Simulation summary

Task: estimate the r²SCAN+rVV10 result for C16H8F8I4S2 (P-1, No. 2).
Answer: splitting of the top two valence bands 0.12 eV

Q: What does DFT (r2SCAN) give for LiCaBiF6 (P-31c, No. 163)?
A: The splitting of the top two valence bands is 0.29 eV.

Task: estimate the r²SCAN+rVV10 result for CsLaGe2Br8 (P-1, No. 2).
Answer: splitting of the top two valence bands 0.10 eV

Q: What does r²SCAN+rVV10 give for Cd3GeBr8 (R-3m)?
A: The splitting of the top two valence bands is 0.84 eV.